We ran DD-PBE0 on HSE06 geometries on interstitial H adjacent to interstitial O in β-N4Si3 (space group P63/m, #176) (0 charge state, S = 1/2, symmetry close to C1) (remark: this charge is never the stable one) and found that its combined contribution of all hydrogen atoms to the net spin magnetisation is 0.02 electrons, its combined contribution of all nitrogen atoms to the net spin magnetisation is 0.39 electrons, its combined contribution of all oxygen atoms to the net spin magnetisation is 0.60 electrons and its combined contribution of all silicon atoms to the net spin magnetisation is -0.01 electrons.

We ran PBEsol on HSE06 geometries on O-site N adjacent to interstitial H in monoclinic HfO2 (q = -1, S = 1/2, 3-fold coordinated O site with a mean Hf–O distance of 2.08 Å, approximate C1 symmetry) (remark: this charge is never the stable one) and found that its combined contribution of all hydrogen atoms to the net spin magnetisation is 0.01 electrons, its combined contribution of all hafnium atoms to the net spin magnetisation is 0.63 electrons, its combined contribution of all nitrogen atoms to the net spin magnetisation is 0.01 electrons and its combined contribution of all oxygen atoms to the net spin magnetisation is 0.35 electrons.